crystal	symmetry	theory	result
Na2Al2O(BO3)2	Cc, no. 9	r2SCAN meta-GGA	average Na Bader charge 0.90 e; average Al Bader charge 2.57 e; average B Bader charge 2.43 e; average O Bader charge -1.68 e
UOICl	R3m	r²SCAN+rVV10	average U Bader charge 2.40 e; average O Bader charge -1.23 e; average I Bader charge -0.50 e; average Cl Bader charge -0.67 e